According to rev-vdW-DF2, the transition state for diffusion of B into the TiN(100) surface (B areal density 1.4 nm⁻², path endpoints: lowest-energy sites on the surface and up to 2.15 Å below it) (remark: magnetic, but relaxed without spin; the highest saddle may be that of a move along the surface; the saddle leads to a state with a displaced host atom) has a perpendicular height of boron measured from the outermost atoms of the clean surface of 0.68 angstrom, a B–N nearest-neighbour distance of 1.48 angstrom, a B–Ti nearest-neighbour distance of 2.08 angstrom and a Bader charge on B of 1.05 e.